{"formula": "am-InGaZnO4", "case": "O atom (bonded to 2 In, 1 Ga and 1 Zn; 3.73 Å from the defect) at interstitial H (charge -1; as H on metal; nearest metals Zn at 1.6 Å, Zn at 1.8 Å, In at 2.7 Å, In at 2.7 Å and Zn at 3.2 Å)", "xc": "DFT-r2SCAN", "remark": "not checked against measurements; a learned potential made the glass; usually not the lowest form at this charge; includes a lasting rearrangement of the glass; without the cell's charged background, about 0.2 eV higher per unit of positive charge; with the core hole its sign may differ", "initial-state O 1s core-level shift (CLS) from the mean O binding energy in the defect-free film [eV]": -0.55, "change in the atom's initial-state O 1s binding energy on introducing the defect [eV]": -0.12}